Simulation summary

Task: estimate the PBE+U result for AgMnBO3 in C2/c, monoclinic.
Answer: net magnetization 0.0 Bohr magnetons per atom

Q: What does PBE give for Ba2RuNbO6 in P4/mmm (+3% biaxial strain in the (001) plane)?
A: The net magnetization is 0.1 Bohr magnetons per atom.

Task: estimate the PBEsol result for Mn2PCl in R3m, rhombohedral.
Answer: net magnetization 0.0 Bohr magnetons per atom

Task: estimate the PBEsol result for the Ta-Nb-Co compound TaNbCo4 in F-43m, cubic (+1% uniaxial strain along [001]).
Answer: net magnetization 0.1 Bohr magnetons per atom

Q: What does PBEsol give for Cd3MnAs2I2 in P3m1, trigonal (+1% uniaxial strain along [1-100])?
A: The net magnetization is 0.6 Bohr magnetons per atom.

Task: estimate the PBEsol result for CsCl-type CuZr (remark: doubtful).
Answer: net magnetization 0.1 Bohr magnetons per atom

Q: What does PBE give for the Mn-Zn-Pd compound MnZnPd2 in Pmmm, orthorhombic?
A: The net magnetization is 1.1 Bohr magnetons per atom.

Q: What does r2SCAN give for bcc Fe in Im-3m?
A: The net magnetization is 2.6 Bohr magnetons per atom.
Experiment gives it a saturation moment per atom of 2.22 μB (bulk).

Q: What does PBE give for Mn2AlB2 MAB phase in Cmmm (spins alternating (001) planes)?
A: The net magnetization is 0.0 Bohr magnetons per atom.

Task: estimate the PBEsol result for potassium silver iron fluoride (K2AgFeF6) in Fm-3m, cubic.
Answer: net magnetization 0.5 Bohr magnetons per atom

Q: What does PBE give for C15 NbCo2 in Fd-3m (+1.5% biaxial strain in the (001) plane)?
A: The net magnetization is 0.1 Bohr magnetons per atom.

Task: estimate the PBE+U result for potassium manganese vanadium oxide (K3Mn2VO8) in P-3m1, trigonal.
Answer: net magnetization 0.4 Bohr magnetons per atom

Task: estimate the r2SCAN result for cobalt zinc oxide (CoZn5O6) in Cm, monoclinic (remark: not the ground state).
Answer: net magnetization 0.3 Bohr magnetons per atom

Task: estimate the PBE result for VNi2B12 in C2/c.
Answer: net magnetization 0.0 Bohr magnetons per atom

Task: estimate the PBE result for the Rh-Co compound RhCo in P-6m2, hexagonal (+3% biaxial strain in the (0001) plane, other dimensions held).
Answer: net magnetization 1.2 Bohr magnetons per atom

Q: What does LDA (VWN) give for V3S4Se2 in P-3m1, trigonal (remark: doubtful)?
A: The net magnetization is 0.0 Bohr magnetons per atom.

Task: estimate the PBE result for hafnium chromium carbide (HfCrC2) in P4/mmm, tetragonal (remark: not the ground state; doubtful: the cell isn't fully relaxed).
Answer: net magnetization 0.0 Bohr magnetons per atom

Task: estimate the r2SCAN result for Sr3ZrTiRuO9 in P3m1 (-0.8% uniaxial strain along [0001]).
Answer: net magnetization 0.1 Bohr magnetons per atom

Task: estimate the PBE result for the Co-Ag-Cu compound Co2AgCu2 in R-3m, rhombohedral (+2.4% biaxial strain in the (0001) plane).
Answer: net magnetization 0.7 Bohr magnetons per atom

Q: What does PBE give for titanium cobalt boride (Ti3Co5B2) in P4/mbm, tetragonal?
A: The net magnetization is 0.0 Bohr magnetons per atom.

Task: estimate the PBEsol result for hafnium molybdenum titanium oxide (HfMo2TiO8) in P2/m, monoclinic (+1.5% uniaxial strain along [001]).
Answer: net magnetization 0.3 Bohr magnetons per atom

Q: What does PBE+U give for copper cobalt tungsten oxide (Cu3Co3WO8) in R-3m, rhombohedral?
A: The net magnetization is 0.5 Bohr magnetons per atom.

Task: estimate the PBE+U result for chromium nickel oxide (CrNiO3) in R-3, rhombohedral.
Answer: net magnetization 0.8 Bohr magnetons per atom

Task: estimate the PBE result for strontium nickel phosphide (SrNi9P5) in P6_3/mmc, hexagonal.
Answer: net magnetization 0.0 Bohr magnetons per atom

Q: What does PBE give for Ca4Co4Si3 in C2/c?
A: The net magnetization is 0.0 Bohr magnetons per atom.

Q: What does PBEsol+U give for rubidium manganese telluride (Rb2MnTe2) in Ibam, orthorhombic (-1.5% biaxial strain in the (001) plane)?
A: The net magnetization is 1.0 Bohr magnetons per atom.

Q: What does PBEsol give for Fe2O3 in R-3c (+2% uniaxial strain along [11-20])?
A: The net magnetization is 0.4 Bohr magnetons per atom.
Measurements on unstrained Fe2O3 (α (hematite), R-3c) find a saturation moment per atom of 0.002 μB (in a saturating field, along perpendicular to [111], weak ferromagnetic moment of canted antiferromagnet).

Q: What does PBEsol give for potassium cobalt manganese arsenide (KCoMnAs2) in I-4m2, tetragonal?
A: The net magnetization is 0.3 Bohr magnetons per atom.

Task: estimate the PBE+U result for the Gd-Cu-Al compound Gd3Cu8Al in P6_3/mmc, hexagonal.
Answer: net magnetization 1.9 Bohr magnetons per atom

Q: What does PBEsol give for the Mn-Fe-Co compound MnFeCo6 in P4/mmm, tetragonal (+2.4% biaxial strain in the (100) plane) (remark: doubtful)?
A: The net magnetization is 1.4 Bohr magnetons per atom.

Task: estimate the vdW-DF result for strontium lanthanum ruthenium oxide (Sr2LaRuO6) in R-3, rhombohedral (+3% biaxial strain in the (11-20) plane).
Answer: net magnetization 0.3 Bohr magnetons per atom

Task: estimate the PBE+D3(BJ) result for VReS2Se2 in P3m1, trigonal.
Answer: net magnetization 0.0 Bohr magnetons per atom